compound; space group; functional; volume [Å³ per atom]
ORhSe; No. 45; r2SCAN+rVV10; 14.4
nickel palladium fluoride (NiPd2F6); No. 14; r2SCAN+U; 11.8
RbTiCdAs2; Pmmn; DFT (r2SCAN); 27.5
iron aluminum boride (FeAl2B2); No. 127; DFT (r2SCAN); 9.5
cesium lithium magnesium hydride (CsLiMgH4); No. 174; DFT (r2SCAN); 17.4
lithium manganese bismuth telluride (Li3MnBiTe); No. 166; r2SCAN+rVV10; 23.5
Li6Mn2N2OS; No. 160; DFT (r2SCAN); 10.8
SrFe4O7; C2/c; r2SCAN+U; 14.9
bismuth cobalt gallium oxide (BiCo2GaO5); No. 29; r2SCAN+U+rVV10; 12.9
CaNb6Ga intermetallic; No. 51; DFT (r2SCAN); 19.9
tantalum niobium oxide (TaNb2O5); No. 11; DFT (r2SCAN); 11.2
LaCuSiTe4; P4/nbm; r2SCAN+rVV10; 30.1